DFT results

| compound | space group | system | theory | result |
|---|---|---|---|---|
| L21 TiCu2Al | - | Nb_Ti, 1 in 8 | r²SCAN | substitution energy 0.91 eV |
| NaTaBr6 | C2/m | sheet, 1 layer | PET-OMat-S+D3(BJ) (machine-learned potential) | energy of formation -1.26 eV/atom |
| Ca6Sn2O(111) | Fm-3m, No. 225 | 22.5 Å film | TASK | work function 2.79 eV |
| Co5Pt2Pd | R3m | - | GGA-PBEsol | density of states within about 0.4 eV of the Fermi level 1.032 states/eV per atom; spin polarisation near the Fermi level -61.55 %; largest spin moment on one atom 1.902 μB |
| Si11C | Pmm2, No. 25 | As_Si (site 5 of 7), 1 in 44 | r²SCAN | lattice constant a 3.729 Å; lattice constant b 11.26 Å; lattice constant c 5.221 Å; mean distance from the doped site to its 4 nearest neighbours 2.410 Å; change in volume per atom 0.033 % |
| Mg4Zn3O7 | I4/mmm | - | r²SCAN+D3(BJ)-ATM | energy of formation -2.39 eV/atom |
| Ac2S2Te | P-3m1, No. 164 | - | r²SCAN+D4 | mean electron mass 0.57 m_e |
| ZnGeO3 ilmenite | - | Nb_Ge, 25% Nb | GAM | net spin moment of the cell 0.919 μB; largest spin moment on one atom 0.679 μB |